{"compound": "Ga2PAs", "space_group": "R3m", "system": "neutral Ga-on-P antisite (site 2 of 2), 32-atom cell", "method": "PBE", "remark": "doubtful", "cell spin magnetic moment [Bohr magnetons]": 0.109, "largest atomic spin magnetic moment [Bohr magnetons]": 0.012}
{"compound": "Zn2SSe", "space_group": "R3m, No. 160", "system": "neutral selenium vacancy, vs. pure elements, 28 atoms/cell", "method": "r2SCAN", "E_f [eV]": 3.54}
{"compound": "TaTiS2Te2", "space_group": "C2/m, No. 12", "method": "MACE-MPA-0 (machine-learned potential)", "remark": "doubtful: it includes the strain energy of another functional's geometry", "formation energy from the elements [eV atom⁻¹]": -0.80}
{"compound": "Ru2LaSi2", "space_group": "I4/mmm, No. 139", "system": "ruthenium-site gold, on 1 of 10 sublattice sites", "method": "PBE", "cell parameter a [Å]": 4.221, "c lattice constant [Å]": 10.11, "average of the 4 shortest interatomic distances from the doping site [Å]": 2.536, "relative change in mean atomic volume [%]": 0.409}